{"compound": "CrTa₂Te₆", "space_group": "C2/m, no. 12", "method": "r2SCAN+rVV10", "Bader volume averaged over Cr sites [Å^3]": 11.9, "Bader volume averaged over Ta sites [Å^3]": 15.8, "Bader volume averaged over Te sites [Å^3]": 33.5}
{"compound": "LaNiBi₂", "space_group": "P4/nmm, no. 129", "method": "r2SCAN+rVV10", "worst-axis ρ_0λ [×10⁻¹⁶ Ω m²]": 44.9}
{"compound": "TlGaCl₄", "space_group": "P2₁/m, no. 11", "method": "r2SCAN+rVV10", "Tl-site V_zz [×10²¹ V/m²]": -3.45, "quadrupole asymmetry parameter for thallium": 0.56, "Ga-site V_zz [×10²¹ V/m²]": -0.92, "quadrupole asymmetry parameter for gallium": 0.02, "Ga quadrupolar coupling constant C_Q (absolute value) [MHz]": 3.80, "highest zero-field quadrupole resonance frequency of the Ga nuclei [MHz]": 1.90}
{"compound": "KMgRuCl6", "space_group": "P312", "system": "99Ru Mössbauer spectrum", "method": "r2SCAN+rVV10", "isomeric shift of ruthenium referred to Ru metal [mm/s]": -0.66, "Ru quadrupole coupling constant [mm/s]": 1.31, "Ru-site V_zz [×10²¹ V/m²]": 17.0, "quadrupole asymmetry parameter for ruthenium": 0.69}
{"compound": "CrFe₂Rh₉", "space_group": "P4/mmm, no. 123", "method": "r2SCAN", "Cr 3d electron count per atom (filled states)": 4.9, "chromium 3d band centre (filled states only, Fermi level at zero) [eV]": -2.33, "Fe 3d electron count per atom (filled states)": 6.4, "iron 3d band centre (filled states only, Fermi level at zero) [eV]": -3.57, "Rh 4d electron count per atom (filled states)": 8.2, "rhodium 4d band centre (filled states only, Fermi level at zero) [eV]": -2.92}
{"compound": "Sr₃NiIrO₆", "space_group": "R-3c, no. 167", "method": "r2SCAN+U", "shear modulus G [GPa]": 57.4, "Young modulus [GPa]": 149, "Poisson's coefficient ν": 0.29, "ρ [g cm⁻³]": 6.81, "bulk modulus (K) [GPa]": 120, "universal anisotropic index": 0.20}
{"compound": "NbRhZn", "space_group": "P-62m, no. 189", "method": "r2SCAN", "average Nb Bader charge [e]": 1.08, "average Rh Bader charge [e]": -1.05, "average Zn Bader charge [e]": -0.03}
{"compound": "KUCl₄", "space_group": "C2/c, no. 15", "method": "r2SCAN+U", "effective DOS N_v (T = 300 K) [cm⁻³]": 8.1e+19, "valence-band separation E_v1 − E_v2 within the VBM spin channel [eV]": 0.08, "absolute energy difference between the majority- and minority-spin VBMs [eV]": 2.27}
{"compound": "Mg₈Au₂Al", "space_group": "Imm2, no. 44", "method": "r2SCAN", "remark": "metallic, and in good metals electrons carry most of the heat", "Pugh ratio (K/G)": 2.34, "longitudinal wave speed c_L [km s⁻¹]": 4.45, "transverse sound velocity [km s⁻¹]": 2.32, "Debye-averaged speed of sound [km s⁻¹]": 2.60, "Θ_D [K]": 286, "lower limit of lattice thermal conductivity [W/m-K]": 0.69}
{"compound": "TbNiSb2", "space_group": "P4/nmm", "method": "r2SCAN", "N(E_F) with SOC [per eV per atom]": 0.55}
{"compound": "Ca₃SnTe₄", "space_group": "Cmmm, no. 65", "method": "HSE06", "theoretical E_g [eV]": 2.26}
{"compound": "PrNi2Sn2", "space_group": "I4/mmm", "method": "r2SCAN", "average interband ε₂ between 800 and 2500 nm": 17}